DFT results

r²SCAN+rVV10 predicts that a surface Cu atom (bonded to 9 Cu, and to Mo of the adsorbate; 0.2 Å below the adsorbate-free surface's top heavy atom) beside the adsorbed product of the step MoF6 → MoF5* + F* on bare Cu(111) surface (coverage 1.14 × 10¹⁴ cm⁻²) (remark: may be in another magnetic state; the product may have lower forms) has a shortest bond length Cu-Cu of 2.38 Å, a longest bond length Cu-Cu of 2.58 Å and a bond length Cu-Mo (to the adsorbate) of 2.55 Å.